Simulation summary

Formula, Space group, System, Method, Remark, Surface energy per unit area [J/m^2]
tetragonal Cs2MgTe2, P-4m2, (112)-oriented surface, r²SCAN+rVV10, -, 0.2
monoclinic Ba8Mn8O21, C2, (11-1)-oriented surface, DFT-r2SCAN, may be polar, 1.0
BaCdO2, I-42d, (102) surface, DFT-r2SCAN, -, 0.7
Ni5SiB2, I4/mcm, "(213) surface, no spin", DFT-r2SCAN, -, 2.1